Compound	Space group	System	Method	Remark	Result	experiment
DySbTe3	R3m	-	r²SCAN+rVV10	-	density ρ 6.67 g/cm3; energy above the convex hull of competing phases 28 meV atom⁻¹	-
RuRh5	#65	-	r²SCAN	-	density ρ 12.46 g/cm3; energy above the convex hull of competing phases 13 meV atom⁻¹; E_coh per atom 5.57 eV per atom; D(EF) 1.10 per eV per atom	-
Mg3(AsO4)2	R-3m	-	r²SCAN	-	formation energy per atom -2.19 eV per atom	Mg3(AsO4)2 (phase not stated): formation enthalpy = -3091.3 kJ/mol (298 K)
La31Zr	#221	-	r²SCAN	-	mean atomic volume 36.4 Å3/atom	-
BeGa2SiN4	#82	-	the study of doping limits (r²SCAN, against HSE06's band edges)	-	n-type pinning energy below the CBM 0.91 eV; p-type doping limit relative to the valence band maximum 1.92 eV	-
Ag2BeSiTe4	#82	-	HSE	-	calculated smallest direct band-gap energy Eg,dir 1.90 eV; calculated fundamental gap including spin–orbit effects 1.58 eV; density ρ 5.65 g/cm3; energy above the convex hull of competing phases -9 meV atom⁻¹	-
La3Zn2Ga9	#71	(123) slab	r²SCAN	-	surface energy γ 0.80 J/m^2	-
Tl2SbAsO6	#146	-	r²SCAN+rVV10	-	formation energy per atom -1.35 eV per atom	-
Ba8Cu8O19	P1	neutral O vacancy, O-rich	r²SCAN	-	energy of formation 0.84 eV	-
LaFe2Ge2	#139	-	r²SCAN	-	density ρ 7.18 g/cm3; energy above the convex hull of competing phases 43 meV atom⁻¹; E_coh per atom 4.64 eV per atom; D(EF) 0.55 per eV per atom	-
Ca2SnO4 (dicalcium stannate)	#55	-	DD-r²SCANH with spin-orbit coupling	-	excess of the smallest direct bandgap over the fundamental bandgap at the DD-r2SCANH level 0.11 eV	-
Hf6C	#162	(11-21) slab	r²SCAN	-	workfunction 3.88 eV	-
CaDyNi4P4	#123	-	r²SCAN	-	mean atomic volume 13.9 Å3/atom	-
MgZnSi2P4	#82	-	HSE	-	total magnetic moment per atom 0.00 μB per atom	-
ScHf3N4	Pm-3m	-	r²SCAN+rVV10	-	density ρ 11.57 g/cm3; energy above the convex hull of competing phases 7 meV atom⁻¹; E_coh per atom 7.53 eV per atom; D(EF) 0.25 per eV per atom	-
Cu5Si	P-62m	(21-30) surface, slab: large	r²SCAN	-	r²SCAN adsorption energy of CH3 0.38 eV	-
YFe2Ge2	#139	-	r²SCAN	-	mean atomic volume 16.7 Å3/atom	-
Sm2Ir2Cd	#71	-	r²SCAN	-	density ρ 11.96 g/cm3; energy above the convex hull of competing phases -25 meV atom⁻¹; D(EF) 0.57 per eV per atom	-
kotoite-type trimagnesium diborate	-	neutral boron vacancy, B-rich	r²SCAN	-	energy of formation 9.75 eV	-
BaSr3Ti4O12	P4/mmm	-	r²SCAN+rVV10	-	total magnetic moment per atom 0.00 μB per atom	-
SnGeO4	Cmmm	-	HSE	-	calculated smallest direct band-gap energy Eg,dir 3.06 eV; density ρ 6.66 g/cm3; energy above the convex hull of competing phases 51 meV atom⁻¹	-
Ti42ON28	R-3	no spin	r²SCAN	-	density ρ 5.15 g/cm3; E_coh per atom 6.36 eV per atom; D(EF) 0.312 per eV per atom	-
Tl2P2S6	Immm	anion: S	r²SCAN	-	reaction energy for hydrolysis to H2S -0.49 eV per H₂O	-
SrMg	#221	-	r²SCAN	-	modulus of elasticity in shear 12 GPa; Young's modulus E 31 GPa	-
ilmenite-type MnSnO3	R-3	-	r²SCAN+U	-	incompressibility 159 GPa	MnSnO3 (perovskite structure, Pnma): bulk modulus = 196 GPa (powder, isothermal, zero-pressure value from 7-20 GPa data, derivative assumed 4, static compression)
ZrZn3	#221	(211) slab	r²SCAN	-	surface energy γ 1.63 J/m^2	-
AgCdInS3	#122	-	evGW0	-	calculated band-gap energy 1.80 eV	-
Ti8CoOs3	P4/mmm	-	r²SCAN	the magnetic order is undecided	maximum local magnetic moment 1.31 Bohr magnetons; magnetization 0.00 T; spin polarization ratio at the Fermi energy (absolute value) 0.00 %; energetic preference for ferromagnetism over the lowest-lying alternative ordering 0.0 meV per magnetic atom	-
TiNiSi-type NbOsSi	-	(111) slab	r²SCAN	-	surface energy γ 2.48 J/m^2	-
ZnWO4 (zinc tungsten oxide)	#13	-	r²SCAN+rVV10	-	separation between the STH level and the top of the valence band 1.41 eV; STH binding energy 0.345 eV	-
BaGdO3	#167	helium at an interstitial site	r²SCAN	-	binding energy of a single interstitial He atom -1.05 eV; relaxation volume of one He interstitial 5.3 Å3; change in total magnetization of the cell upon insertion of one He atom 0.00 Bohr magnetons	-
Ba2YGaTe5	#36	-	a search for surface states (r²SCAN+rVV10)	-	calculated band gap of the surface at the semilocal level 0.11 eV	-